[DD-PBE0 on HSE06 geometries] monoclinic ZrO2 [P21/c], Nb on Zr's site next to a vacancy of O, charge 0, spin 1/2, on the O site with 4 Zr at a mean 2.21 Å, about C1 symmetry, nucleus: Zr with 6 O at 2.03 to 2.31 Å, 3.35 Å from the atom with the most spin (remark: not checked against measurements): quadrupole coupling eQVzz/h of ⁹¹Zr = -28.8 MHz